- SiH3I adsorbed on Si-terminated C54-TiSi2(111): rev-vdW-DF2 (remark: a pose with a barely broken bond is lower; some starts fell apart, so it may be short-lived) ΔE_ZPE,ads 0.02 eV, Bader net charge Q_ads -0.01 e, ΔWF on adsorption, 1.36 nm² per adsorbate -0.14 eV, highest harmonic vibrational frequency of the adsorbate 2185 cm^-1
- gaseous AlH2Cl, name: chlorodihydridoaluminium: ωB97M-V//ωB97X-D3(BJ) cation relaxation energy (E_relaxed − E_neutral geometry) -0.31 eV, change in anion energy upon geometry optimization from the neutral structure -0.44 eV
- ClF3 adsorbed on fluorinated monoclinic HfO2(-111), with 18.3 F per nm², coverage 0.76 per nm², intact: HSE06-D3//r²SCAN+rVV10 (remark: not checked against measurements; partly dissociated, with a bond stretched by over 18%; the surface is metastable, as it has a lower form; a bond of the surface opens) adsorption energy, negative when adsorption is favourable -0.86 eV
- substitutional Al at a site 4.6 Å below the Mo(100) surface: rev-vdW-DF2 (remark: this method missed its lab check on pure metals) Al-for-Mo substitution energy vs. solid aluminum and molybdenum -0.09 eV
- an adlayer of Cp on Si-terminated CoSi2(111), 1.12 nm² cell: optB88-vdW//rev-vdW-DF2 (remark: not checked against measurements; lies above a mixture of thinner and denser layers in rev-vdW-DF2; the thin slab's top layer has slid) mean energy of formation per adsorbate from CH₄(g) and H₂(g) at 4.5 per nm² 5.90 eV
- the reaction CH3NC(CH3)NC* + O* → CH2NC(CH3)NC* + OH* on Ni(111): rev-vdW-DF2 (remark: this method missed its lab check) activation barrier from reactants adsorbed at infinite separation 1.21 eV
- TiN(111), with a full layer of O in the places of the next N, and H on one O in three, O atom (in ClMoO2; bonded to Mo; accepting an H bond from O; one of 2 alike) of the adsorbed product of the step O-H* + MoO2Cl2 → O-MoO2Cl* + HCl, coverage 1.08 per nm²: r²SCAN+rVV10 (remark: an idealized termination; the product may have lower forms) O-Mo bond distance 1.70 angstrom, length of the hydrogen bond accepted from oxygen, measured between H and the acceptor 1.86 angstrom, height above the topmost non-hydrogen atom of the adsorbate-free surface 2.4 angstrom
- gas-phase elimination of atomic iodine from TaI₂⁺ yielding TaI⁺: ωB97M-V//ωB97X-D3(BJ) (remark: not checked against measurements; includes a large, rough spin-orbit shift) dissociation energy at 0 K 3.41 eV